Computed values

- Li4TaBiNb2O12 (R3): PBEsol (remark: doubtful: the cell and its end members may not have kept one structure) Li₂TaNbO₆–Li₂BiNbO₆ mixing energy (R3 endmembers as reference) 1.889 meV/atom